Computed values

rev-vdW-DF2//r²SCAN+rVV10 gives the etch step (*Si)GeBr3 + HF(g) + H2O(g) → *SiH + GeBr3F(g) + H2O(g) (HF breaking the last Ge-Si back bond, with H2O as the proton's relay) on Si(111):H (1 H per top Si) (periodic slab with a lateral area of 1.15 nm²) (remark: not checked against measurements) an energy change on co-adsorbing the two unreacted molecules (negative means bound) of -0.80 eV, a ΔE_rxn with reactants and products at infinite separation of 0.43 eV, a reaction energy before product desorption (relative to isolated reactants) of -0.10 eV and an energy change on desorption of both gaseous product molecules of 0.53 eV.

RPBE//r²SCAN+rVV10 predicts that the reaction O-SiH3* + H2O + H2O → O-SiH2(OH)* + H2 + H2O (co-reactant's ligand exchange; following O-H* + SiH3(NiPr2) → O-SiH3* + HNiPr2; the grafted Si is bonded to one O of the surface) on hydroxylated (101) surface of α-cristobalite SiO2, 4.9 OH nm⁻², all single silanols (1.63 nm² slab cell) (remark: not checked against measurements) has a co-adsorption energy of the two molecules in the initial state, with negative values meaning binding of -0.65 eV, an energy of the separated products relative to the separated reactants of -0.81 eV, an energy of reaction from isolated reactants to isolated products, at the best site identified of -1.04 eV, an energy of the adsorbed products relative to the separated reactants, before desorption of -1.12 eV and an energy change on desorption of both gaseous reaction products of 0.31 eV.